Al₃O₂Sc₉ (#164) was studied in r2SCAN meta-GGA, where its formation energy from the elements equals -1.18 eV per atom. Mn₃Na₄O₁₀Sb₂ (#2) was studied in r2SCAN+U, where its formation energy from the elements equals -1.90 eV per atom. Within r2SCAN+rVV10, CuHg2AlS4 (I-4) is found to have a formation energy from the elements of -0.59 eV per atom. CaCs₂Se₂ (#72) was studied in r2SCAN+rVV10, where its formation energy from the elements equals -1.67 eV per atom. Mg7Sn4 (Immm) was studied in r2SCAN+rVV10, where its formation energy from the elements equals -0.10 eV per atom. Ga₂S₂Te (#109) was studied in r2SCAN+rVV10, where its formation energy from the elements equals -0.69 eV per atom. Within r2SCAN meta-GGA, AlAsGa₂Se₃ (#1) is found to have a formation energy from the elements of -0.69 eV per atom. silicon oxide phosphate (#148) was studied in r2SCAN+rVV10, where its formation energy from the elements equals -2.64 eV per atom. MnTiV₂ (#71) was studied in r2SCAN meta-GGA, where its formation energy from the elements equals -0.06 eV per atom. Within r2SCAN meta-GGA, Cu₅GeZn₂ (#139) is found to have a formation energy from the elements of -0.03 eV per atom. Within r2SCAN meta-GGA, AgMn₂Zn₉ (#123) is found to have a formation energy from the elements of -0.07 eV per atom. Within r2SCAN meta-GGA, Ag₅InZn₄ (#123) is found to have a formation energy from the elements of -0.02 eV per atom. Within HSE06 hybrid DFT, Hf₃O₈Sr₂ (#12) is found to have a formation energy from the elements of -3.44 eV per atom. K₂O₂Sn (#2) was studied in r2SCAN+rVV10, where its formation energy from the elements equals -1.60 eV per atom. Co₂Ge₃O₈ (#31) was studied in r2SCAN meta-GGA, where its formation energy from the elements equals -1.59 eV per atom. Lu₂S₄Sr (#62) was studied in HSE06+D3, where its formation energy from the elements equals -2.44 eV per atom. Within r2SCAN+rVV10, smithsonite (zinc carbonate) (#167) is found to have a formation energy from the elements of -1.62 eV per atom. Experiment gives it a formation enthalpy of -193.3 kcal/mol (298 K). Within r2SCAN meta-GGA, GeO₈Ti₃ (#65) is found to have a formation energy from the elements of -2.93 eV per atom. Within r2SCAN meta-GGA, MgIrSb (F-43m) is found to have a formation energy from the elements of -0.45 eV per atom. Ga₃Mg₅Na₂ (#139) was studied in r2SCAN meta-GGA, where its formation energy from the elements equals -0.09 eV per atom. thorium tellurite (#14) was studied in r2SCAN meta-GGA, where its formation energy from the elements equals -2.13 eV per atom. Within r2SCAN+rVV10, InSe₆Y₃ (#36) is found to have a formation energy from the elements of -1.79 eV per atom. Ag₃K₃P₂ (#166) was studied in r2SCAN+rVV10, where its formation energy from the elements equals -0.39 eV per atom. Within r2SCAN meta-GGA, AgAlSSe (#9) is found to have a formation energy from the elements of -0.82 eV per atom.